DFT results

a CuInP2S6-type monolayer of CuBiP2Se6 in its polar form, the polar form is taken with its dipole pointing up, in an applied vertical field D/ε0, positive upward, atoms held fixed
functional: r2SCAN+rVV10
remark: not checked against measurements
computed energy gap in an applied field of 2 V/nm: 1.708 eV

near-interface hydrogen interstitial in SiO$_2$/Si(001) model 2, depth 1.1 Å in Si (interface 1), bonded to 2 Si in charge state +1 and to 1 Si in charge state -1
functional: DFT (r2SCAN)
remark: one site in one model; a metastable level in HSE06; includes a wider rearrangement of the stack; the same calculation in HSE06 missed its lab check
thermodynamic transition level ε(+1/0) relative to the Si valence band maximum: 0.56 eV

shorted FeCAP made of (001)-oriented Pca21 HfO$_2$ and W(110) electrodes, 8 cation planes thick, bcc W strained to fit the film, abrupt single-domain model, polarization counted from cubic fluorite, with 1/2 O removed and 1/2 N added for each outermost cation at its top interface, polarized away from the top interface
functional: LDA on r2SCAN+rVV10 geometries
remark: not checked against measurements
out-of-plane electric field in the film (negative when opposite to the polarization): 2.9 MV/cm

interstitial Ir in H-free amorphous SiOC at 9% C, most stable site in each amorphous cell, cell-averaged
functional: PBEsol on r2SCAN geometries
remark: not checked against measurements; the glass is a bond-switching model; this method may prefer other sites
E(+/-) - E$_{VBM}$: 2.46 eV